- Al4P2AsSb (I-4): GGA-PBEsol (remark: doubtful) electron effective mass 0.25 electron masses
- monoclinic RbAgF$_5$ (C2/m): r²SCAN density 4.297 g/cm³, mean distance to the nearest neighbour 2.077 Å, lattice constant b 4.183 Å, β of the conventional cell 113.4 °